Calculated properties

- SrPb2Te3 [P-3m1]: WC hole mass (harmonic mean over directions) 0.230 m_e, median energy of the optical transitions 2.758 eV
- CsPbBr3 [P4/mbm], -1% uniaxial strain along [100]: hybrid DFT (HSE06) computed band gap 2.5 eV
- Zr<sub>2</sub>PdSi<sub>2</sub> [No. 71], under uniaxial strain of +3% in the [010] direction, other dimensions fixed: optB88-vdW density of states within about 0.2 eV of the Fermi level 0.693 states/eV per atom
- NaHgPbSb [No. 216]: DFT (PBEsol) energy of formation -0.2 eV per atom
- rhombohedral EuOF: SevenNet-l3i5 (machine-learned potential) energy of formation -3.2 eV per atom
- Mg4CuPdGe2 [P-6m2], +2% uniaxial strain along [1-100]: BEEF-vdW density of states within about 0.2 eV of the Fermi level 0.369 states/eV per atom, energy relative to the unstrained cell 1.137 meV/atom, uniaxial stress, positive in tension 0.958 GPa
- NbMoSiC<sub>3</sub> [No. 156]: mBEEF (remark: doubtful: it includes the strain energy of another functional's geometry) energy of formation 0.2 eV per atom
- ZrRuZn<sub>5</sub> [No. 123]: PET-OMat-S (machine-learned potential) volume 17 Å³ per atom
- PbSn<sub>2</sub>Mg<sub>2</sub>Te<sub>5</sub> [No. 107]: DFT (PBEsol) (remark: doubtful: the gap is so narrow that the bands may be inverted) mean electron mass 0.33 electron masses
- Na<sub>2</sub>ScTiO<sub>4</sub> [No. 10], biaxial ε<sub>∥</sub> = +0.8%, (001) plane: DFT (r2SCAN) longest distance from Ti to its first shell of neighbours 2.095 Å, strain normal to the (001) plane -0.398 %
- SiSe2 [P21/c], -3% uniaxial strain along [010], other dimensions held: PBE0-1/3 computed band gap 4.4 eV [experimental value: unstrained SiSe2 (phase not stated): band gap = 2.4 eV]
- LaBiGeN<sub>2</sub>O<sub>2</sub> [No. 156]: DFT (r2SCAN) computed smallest direct gap 2.205 eV